With r2SCAN+rVV10, we obtain for BaRuI$_{6}$ in P-1, triclinic a maximum on-site magnetic moment of 0.73 Bohr magnetons, a saturation magnetic polarisation J$_{s}$ of 0.00 T and a ferromagnetic stabilization energy relative to the lowest competing magnetic order of -12 meV per magnetic atom.
Calculations on Mg$_{5}$Nb$_{3}$O$_{12}$ in R3c, rhombohedral with DFT (PBEsol) yield an E$_{f}$ of -2.73 eV atom⁻¹.